- rhombohedral CsBe$_{2}$BO$_{3}$F$_{2}$ (space group R32): PBEsol ε$_{s}$ 5.3